First-principles data

SevenNet-l3i5+D3(BJ) (machine-learned potential) run on Al2SeS (P-6m2, No. 187) finished: heat of formation = -0.78 eV per atom
GGA-PBEsol run on YSc3GaN5 (R3m, No. 160) finished: heat of formation = -1.61 eV per atom
MACE-MPA-0 (machine-learned potential) run on ScInNb2O8 (P2, No. 3) finished: heat of formation = -2.76 eV per atom
GGA-PBE run on InAl2SbAs2 (Imm2) finished: heat of formation = -0.29 eV per atom
PBE+U run on Ni3AsO4F3 (R3) finished: heat of formation = -1.67 eV per atom
DFT-LDA run on TaNbC2 (P-3m1, No. 164) (remark: doubtful: it includes the strain energy of another functional's geometry) finished: heat of formation = -0.67 eV per atom
PBE+D4 run on Li2CdSiTe4 (I-4, No. 82) finished: heat of formation = -0.53 eV per atom
PBE+U run on Cs2NaNi3F12 (C2/m, No. 12) finished: heat of formation = -2.37 eV per atom
PBE+U run on Ca4Co6O13 (Fmm2, No. 42) finished: heat of formation = -1.94 eV per atom
DFT-LDA run on WPt (Pmma, No. 51) finished: heat of formation = -0.29 eV per atom
GGA-PBEsol run on In5AlAs6 (Immm, No. 71) (remark: doubtful: it includes the strain energy of another functional's geometry) finished: heat of formation = 0.10 eV per atom
vdW-DF2 run on PtReSe4 (P2/m, No. 10) (remark: doubtful: it relaxed to a cell whose proportions differ from the given one's by over 8%) finished: heat of formation = -0.09 eV per atom
PW91 run on AgSbS2 (Pmmm, No. 47) (remark: doubtful: it includes the strain energy of another functional's geometry) finished: heat of formation = -0.02 eV per atom; vs experimental value: AgSbS2 (phase not stated): formation enthalpy -103 kJ/mol (298 K, EMF)
PET-OMAD-S+D3(BJ) (machine-learned potential) run on TiSn3S4Se4 (P3m1, No. 156) finished: heat of formation = -0.65 eV per atom
GGA-PBEsol run on YScAl2N4 (Pmm2, No. 25) (remark: doubtful: it includes the strain energy of another functional's geometry) finished: heat of formation = -1.47 eV per atom
PET-MAD-S 1.6 (machine-learned potential) run on Cd4S3Se (P3m1, No. 156) finished: heat of formation = -0.81 eV per atom
GGA-PBE run on CrW3N4 (R-3m, No. 166) (remark: doubtful) finished: heat of formation = -0.02 eV per atom
GGA-PBE run on ScSnSe2I (I-4m2, No. 119) finished: heat of formation = -0.90 eV per atom
GGA-PBEsol run on YSc2Al3N6 (C2, No. 5) finished: heat of formation = -1.53 eV per atom
PET-OMat-S (machine-learned potential) run on PtPdSnSi (Pmc21, No. 26) finished: heat of formation = -0.49 eV per atom
PET-OMAD-S+D3(BJ) (machine-learned potential) run on InGaAlP3 (Cc, No. 9) finished: heat of formation = -0.34 eV per atom
DFT-LDA run on Ga3NSb2 (P3m1) finished: heat of formation = 0.06 eV per atom
r²SCAN run on WS2, two-dimensional crystal (remark: doubtful: it includes the strain energy of another functional's geometry) finished: heat of formation = -0.72 eV per atom
optB88-vdW run on Hf5S7Se3 (P3m1) (remark: doubtful: it includes the strain energy of another functional's geometry) finished: heat of formation = -1.79 eV per atom
GGA-PBEsol run on ZnIn2O4 (I4/mmm, No. 139) finished: heat of formation = -1.11 eV per atom
vdW-DF run on TiWO5 (Amm2, No. 38) (remark: doubtful: it includes the strain energy of another functional's geometry) finished: heat of formation = -2.64 eV per atom
MACE-MPA-0 (machine-learned potential) run on TaSi5C6 (Pm, No. 6) finished: heat of formation = -0.09 eV per atom
DFT-LDA run on monoclinic HfO2 (remark: doubtful: it includes the strain energy of another functional's geometry) finished: heat of formation = -4.05 eV per atom; vs experimental value: formation enthalpy -1113 kJ/mol (monoclinic, 298 K)
GGA-PBEsol run on NaReO4 (I41/a, No. 88) finished: heat of formation = -1.93 eV per atom; vs experimental value: formation enthalpy -1057.1 kJ/mol (298 K)
LAK run on MoCo3GeSi3 (R3, No. 146) (remark: doubtful: it includes the strain energy of another functional's geometry) finished: heat of formation = -0.03 eV per atom
GGA-PBE run on NbZrSi2O8 (I-4m2, No. 119) (remark: doubtful: it includes the strain energy of another functional's geometry) finished: heat of formation = -2.74 eV per atom
DFT-LDA run on TaNbRu2 (I4/mmm) (remark: doubtful: it includes the strain energy of another functional's geometry) finished: heat of formation = -0.20 eV per atom